DFT results

Crystal & Space group & Functional & Result & observed \\
\hline
IrSiTe3 & R-3 & r2SCAN+rVV10 & density 7.52 g/cm³; energy above competing phases 99 meV/atom; cohesive energy 4.22 eV/atom & - \\
CoBa2GeO6 & P2_1 & r2SCAN+U & density 4.91 g/cm³ & - \\
UReOs & Cmcm & r2SCAN & density 18.76 g/cm³; cohesive energy 7.16 eV/atom; states at Fermi level 1.22 per eV per atom & - \\
rhombohedral zinc thioindate & - & r2SCAN+rVV10 & density 4.42 g/cm³; energy above competing phases 79 meV/atom; cohesive energy 3.51 eV/atom & density 4.38 g/cm³ ((III)a layered polytype) \\
LiGe & I4_1/a & r2SCAN & density 3.86 g/cm³; energy above competing phases -23 meV/atom; cohesive energy 3.03 eV/atom; states at Fermi level 0.05 per eV per atom & density 3.75 g/cm³ \\
stannite CZSiS & - & r2SCAN & density 4.05 g/cm³; energy above competing phases -12 meV/atom; cohesive energy 3.89 eV/atom & Cu2ZnSiS4 (orthorhombic wurtz-stannite, Pmn21): density 3.97 g/cm³ (calculated from X-ray cell) \\
Y2O2Se & P-3m1 & r2SCAN & density 5.54 g/cm³; energy above competing phases -87 meV/atom; cohesive energy 6.71 eV/atom & - \\
CuMg2Sm & Cmcm & r2SCAN & density 4.95 g/cm³; energy above competing phases -6 meV/atom; states at Fermi level 0.53 per eV per atom & - \\
MnNaBO3 & C2/c & r2SCAN+U & density 3.51 g/cm³; energy above competing phases 16 meV/atom & - \\
Ca3(CN2)Te2 & C2/m & r2SCAN+rVV10 & density 3.76 g/cm³; energy above competing phases 52 meV/atom; cohesive energy 5.05 eV/atom & - \\
BiTlF4 & P4/mmm & r2SCAN & density 7.70 g/cm³; energy above competing phases 39 meV/atom; cohesive energy 3.67 eV/atom & - \\
double perovskite InNaCs2F6 & - & r2SCAN+rVV10 & density 5.02 g/cm³; energy above competing phases -48 meV/atom; cohesive energy 4.14 eV/atom & density 4.87 g/cm³ (K2NaCrF6 type, X-ray density) \\
InBaCsSe3 & Cmcm & PBE & density 4.24 g/cm³; energy above competing phases 38 meV/atom; cohesive energy 3.42 eV/atom & - \\
SnPdSb & F-43m & r2SCAN & density 8.20 g/cm³; cohesive energy 3.57 eV/atom; states at Fermi level 0.56 per eV per atom & - \\
ZrGeSb & P4/nmm & r2SCAN & density 7.46 g/cm³; cohesive energy 4.69 eV/atom; states at Fermi level 0.32 per eV per atom & - \\
MnKBr3 & Pnma & r2SCAN+U+rVV10 & density 3.88 g/cm³; energy above competing phases 22 meV/atom & density 3.85 g/cm³ (NH4CdCl3 type, powder, 298 K, pycnometry) \\
Rh2TiSi & Pnma & PBE & density 8.05 g/cm³; energy above competing phases 30 meV/atom; cohesive energy 6.16 eV/atom; states at Fermi level 0.40 per eV per atom & - \\
CrKBr3 & P-1 & r2SCAN+rVV10 & density 3.79 g/cm³; cohesive energy 3.18 eV/atom & - \\
NbTc3 & P63/mmc & r2SCAN & density 10.60 g/cm³; energy above competing phases 308 meV/atom; cohesive energy 6.21 eV/atom; states at Fermi level 0.99 per eV per atom & - \\
(As2I4)(NH3) & P1 & rev-vdW-DF2 & density 4.17 g/cm³ & - \\
Mn2ReLiH6 & R-3 & r2SCAN+rVV10 & density 6.54 g/cm³; cohesive energy 3.19 eV/atom & - \\
SrCuP & P63/mmc & PBEsol & density 5.03 g/cm³; states at Fermi level 0.12 per eV per atom & - \\
Co3O4 & C2/m & r2SCAN+U+rVV10 & density 5.11 g/cm³ & Co3O4 (spinel, Fd-3m): density 6.07 g/cm³ \\
MgV2O5 & Cmcm & r2SCAN+U & density 3.39 g/cm³; energy above competing phases 20 meV/atom & - \\
Al2LuF9 & P-3m1 & r2SCAN & density 3.98 g/cm³; energy above competing phases 45 meV/atom; cohesive energy 5.62 eV/atom & - \\
Ba2MgB2O6 & R-3m & r2SCAN & density 5.05 g/cm³; energy above competing phases -32 meV/atom; cohesive energy 6.22 eV/atom & - \\
V2ZrB2 & Cmmm & PBE & density 6.03 g/cm³; energy above competing phases 164 meV/atom; cohesive energy 6.42 eV/atom; states at Fermi level 1.03 per eV per atom & - \\
Cu3KTe3 & Fmmm & r2SCAN+rVV10 & density 5.52 g/cm³; energy above competing phases 3 meV/atom; cohesive energy 3.35 eV/atom; states at Fermi level 0.31 per eV per atom & - \\
Ag2TlNaF6 & P2_1/c & r2SCAN+rVV10 & density 6.46 g/cm³; energy above competing phases 23 meV/atom; cohesive energy 3.41 eV/atom & - \\
AlEuBS4 & I222 & r2SCAN+rVV10 & density 3.68 g/cm³; energy above competing phases 40 meV/atom; cohesive energy 4.87 eV/atom & - \\
ZnAg4Pr & R3m & PBEsol & density 9.36 g/cm³; states at Fermi level 0.40 per eV per atom & - \\
Co2NiO6 & C2/m & r2SCAN+U & density 4.84 g/cm³; energy above competing phases 168 meV/atom & - \\